First-principles data

| compound | system | theory | remark | result |
|---|---|---|---|---|
| a-InGaZnO4 at a low density of 4.75 g/cm³ | O atom (bonded to 3 In; 3.18 Å from the defect) at an O vacancy (charge 0; the missing O was bonded to 2 In, 1 Ga and 1 Zn; nearest metals Zn at 1.8 Å, Ga at 1.9 Å, In at 2.6 Å, In at 2.6 Å and Ga at 3.3 Å) | DFT (r2SCAN) | such values missed their lab check; a learned potential made the glass | ¹⁷O C_Q 5.10 MHz; EFG asymmetry parameter η 0.57 |
| amorphous In-Zn oxide (In:Zn = 1:1) | O atom (bonded to 2 In and 1 Zn; 2.53 Å from the defect) at an O vacancy holding two H (charge 0; as two H on metals; the missing O was bonded to 3 In and 1 Zn; nearest metals Zn at 1.9 Å, In at 2.1 Å, In at 2.2 Å, In at 2.7 Å and Zn at 3.2 Å) | DFT (r2SCAN) | such values missed their lab check; a learned potential made the glass; the sign means little, as η is near 1 | ¹⁷O C_Q 3.28 MHz; EFG asymmetry parameter η 0.91 |
| a-Ga-Zn-O (cation ratio Ga:Zn = 5:1) | O atom (bonded to 1 Ga and 2 Zn; 3.15 Å from the defect) at an O vacancy holding two H (charge 0; as two H on metals; the missing O was bonded to 3 Ga; nearest metals Ga at 1.6 Å, Ga at 2.0 Å, Ga at 2.1 Å, Ga at 3.5 Å and Ga at 3.5 Å) | HSE06 on r²SCAN geometries | such values missed their lab check; a learned potential made the glass | ¹⁷O C_Q 5.34 MHz |
| In-Ga-Zn oxide (amorphous, 3:1:2 metal atomic ratio) | O atom (bonded to 3 In and 1 Ga; 3.18 Å from the defect) at interstitial H (charge -1; as H on metal; nearest metals In at 1.7 Å, Ga at 2.9 Å, In at 3.0 Å, In at 3.4 Å and In at 3.4 Å) | HSE06 on r²SCAN geometries | such values missed their lab check; a learned potential made the glass; usually not the lowest form at this charge | ¹⁷O C_Q -3.10 MHz |
| a-In-Zn-O (cation ratio In:Zn = 5:1) | O atom (bonded to 3 In and 1 Zn; 3.74 Å from the defect) at interstitial H (charge -1; as a hydroxyl; nearest metals Zn at 2.1 Å, In at 2.5 Å, In at 2.5 Å, In at 2.6 Å and In at 3.2 Å) | HSE06 on r²SCAN geometries | such values missed their lab check; a learned potential made the glass; it may ionize in a larger cell; metals trap two of the electrons, and in HSE06 such forms are almost never as stable as charge +1 | ¹⁷O C_Q -3.26 MHz |
| In-Ga-Zn oxide (amorphous, 5:1:3 metal atomic ratio) | O atom (bonded to 3 In and 1 Zn; 2.78 Å from the defect) at an O vacancy holding one H (charge +1; as H on metal; the missing O was bonded to 3 In and 1 Zn; nearest metals In at 2.0 Å, In at 2.4 Å, In at 2.5 Å, Zn at 2.9 Å and In at 3.4 Å) | DFT (r2SCAN) | such values missed their lab check; a learned potential made the glass; the structure isn't a minimum in HSE06 | ¹⁷O C_Q 3.40 MHz; EFG asymmetry parameter η 0.34 |
| amorphous In-Ga-Zn oxide (In:Ga:Zn = 2:1:2) | O atom (bonded to 1 In and 3 Zn; 2.98 Å from the defect) at an O vacancy (charge 0; the missing O was bonded to 1 In, 1 Ga and 1 Zn; nearest metals Ga at 1.6 Å, Zn at 1.6 Å, In at 2.0 Å, In at 3.5 Å and Ga at 3.6 Å) | DFT (r2SCAN) | such values missed their lab check; a learned potential made the glass; the sign means little, as η is near 1 | ¹⁷O C_Q -3.59 MHz; EFG asymmetry parameter η 0.93 |
| non-crystalline In2O3 | O atom (bonded to 4 In; 3.86 Å from the defect) at interstitial H (charge -1; as a hydroxyl; nearest metals In at 2.6 Å, In at 2.6 Å, In at 2.8 Å, In at 2.9 Å and In at 3.0 Å) | LAK on r²SCAN geometries | such values missed their lab check; a learned potential made the glass; it may ionize in a larger cell; metals trap two of the electrons, and in HSE06 such forms are almost never as stable as charge +1; includes a lasting rearrangement of the glass; the sign means little, as η is near 1 | ¹⁷O C_Q -1.85 MHz |